Computed values

ωB97M-V//ωB97X-D3(BJ) run on the gas-phase dissociation ZnMe(SMe)⁺ → ZnMe + SMe⁺ (rearranged) (remark: not checked against measurements) finished: E_diss at 0 K = 2.71 eV
HSE06 run on monoclinic ZrO2, (C_O–Ga_Zr) defect complex, charge +2, spin 1/2, on the O site with 3 Zr at a mean 2.09 Å, about C1 symmetry, nucleus: Zr with 7 O at 2.05 to 2.28 Å, 3.11 Å from the atom with the most spin finished: ⁹¹Zr nuclear quadrupole coupling constant (NQCC) = -21.1 MHz, nuclear quadrupole coupling asymmetry η = 0.51, net unpaired spin inside the atomic Voronoi polyhedron = 0.006 electrons, PAW-sphere s spin population of the atom = 0.002 electrons, p-orbital spin population in the atom's PAW sphere = 0.001 electrons, d-orbital spin population in the atom's PAW sphere = 0.005 electrons
PBEsol ΔSCF on r²SCAN+rVV10 geometries run on hydroxylated α-Al2O3(1-102) surface with 4.1 terminal and 4.1 bridging OH groups per nm², surface Al atom (bonded to 5 O, and to N of the adsorbate; 1.6 Å below the adsorbate-free surface's top heavy atom) beside intact adsorbed pyridine, 0.82 nm⁻² coverage (remark: its calibration, in a metal, may not carry over) finished: Al 2p3/2 core-level binding energy (CLBE, from the surface's pre-adsorption vacuum level, aligned to one measured peak) = 78.78 eV
HSE06-D3(BJ) run on amorphous SiO2 with 4.1 OH per nm², band of the bend of OH bonded to Si (mixed with the Si-O stretch of OH bonded to Si; the 2nd highest in wavenumber of 3 such; 2 modes per cell), 1.5 nm² cell (remark: such values missed their lab check in r2SCAN+rVV10; one small patch, and a learned potential made the glass) finished: intensity-weighted ⟨ν̃_harm⟩ = 996 cm-1
B3LYP-D4/C-PCM run on Si(OH)3-NH2 cluster model of silicon nitride at the third transition state of Si–N cleavage by OH⁻(aq), 2 further explicit waters, etchant at 1 mol/L, associative path; at this point: H transfer finished: Si(central)–N(leaving) bond length = 2.061 Å, imaginary frequency magnitude = 787 cm-1
HSE06 run on In_As in the vicinity of the HfO2/InAs(001) (In-terminated) interface, 5.0 Å into the InAs from interface 2, the lower cation-terminated (001) face of InAs against HfO2, at a site bonded to 4 In (remark: one site in one model; one charge is only metastable; this method missed its lab check; includes rebonding) finished: defect level above the InAs VBM for a change of charge from 0 to -1 with atoms frozen in the initial-state geometry = 0.85 eV, Franck-Condon relaxation energy in charge state -1 after the vertical transition from 0 = 0.38 eV, defect level above the InAs VBM for a change of charge from -1 to 0 with atoms frozen in the initial-state geometry = 0.21 eV, Franck-Condon relaxation energy in charge state 0 after the vertical transition from -1 = 0.25 eV, configuration-coordinate difference ΔQ between the 0 and -1 charge states = 6.1 amu^½ Å
optB88-vdW on rev-vdW-DF2 geometries run on bare Ta(110) substrate, ordered monolayer of the amine C8H19N (R-NH2 → RNH2*, R = octyl) (remark: this kind of calculation missed its lab check) finished: surface density that minimises the energy per adsorbed molecule (3.72, 4.35 and 5.21 compared) = 3.72 molecules/nm²
r²SCAN+rVV10 run on adsorbate-free Ru(0001), gain peak (mostly the C-H stretch of CH3 bonded to C; the higher in wavenumber of 2 such) in the infrared difference spectrum (after less before, reacting groups only, field normal to the surface, 20 cm-1 line width) of the step Cu(acac)2 → Cu(acac)* + acac*, computational cell 1.0 nm² in area (remark: not checked against measurements; the product may have lower forms) finished: IR intensity gain per cell, expressed as a single line of equal peak height = 7.9 km/mol